Calculated properties

Sn2Fe3Nb2 (R3m)
functional: GW (G0W0 from HSE06)
calculated min. direct gap: 0.574 eV

ZnBeSe2 (I-42d)
functional: DFT-r2SCAN
mean phonon thermal conductivity κ_ph at a temperature of 300 K: 16.85 W m-1 K-1
lattice thermal conductivity perpendicular to the c axis at room temperature: 16.84 W m-1 K-1
mean κ_lat of the monoisotopic crystal at room temperature: 18.09 W m-1 K-1

Hg3CdS3Te (R3m)
functional: r²SCAN+SOC
average volume per atom: 27.9 Å³/atom

Co3KCs2Se6 (C2/m), -2.4% biaxial strain in the (100) plane
functional: B1WC
calculated bandgap: 1.49 eV